First-principles data

## ordered ZnTe₀.₅Se₀.₅ (space group P4̄m2, No. 115), (100) biaxial strain, ε = -0.5%
Stillinger-Weber (force field) results
average volume per atom: 25.5 Å3/atom

## Mg₃FeNi₈O₁₆ (space group R3m, No. 160)
PBE+U results
average volume per atom: 10.4 Å3/atom

## NbW₃Se₈ (space group Pmm2, No. 25), ε_[100] = +3.6%, uniaxial
GFN1-xTB (tight binding) results
average volume per atom: 18.9 Å3/atom

## W₂MoO₉ (space group Cmmm, No. 65), (100) biaxial strain, ε = +3%
PBEsol results
average volume per atom: 15.7 Å3/atom